Si (Fd-3m), 90° Shockley partial dislocation with an Fe interstitial, Burgers vector 1/6⟨112⟩, line along ⟨110⟩, glide plane (111), core structure: glide set, with the double-period reconstruction, one defect per 15.4 Å of line
functional: dielectric-dependent r²SCAN hybrid on r²SCAN geometries
remark: the same calculation in r2SCAN missed its lab check
dislocation binding energy of the defect with charge +1, positive if attractive: 0.18 eV

GaAs (F-43m), Cu on Ga's site at the As core of the 30° Shockley partial, Burgers vector 1/6⟨112⟩, line along ⟨110⟩, glide plane (111), core structure: glide set, with its core atoms paired along the line, one defect per 16.0 Å of line
functional: HSE06 on r²SCAN geometries
remark: the same calculation in r2SCAN missed its lab check in Si; includes the potential of a charged line, which depends on the cell
defect–dislocation binding energy at E_F = E_V + 0.12 eV, positive for attraction: 0.95 eV
defect–dislocation binding energy at E_F = E_V + 0.93 eV, positive for attraction: 0.69 eV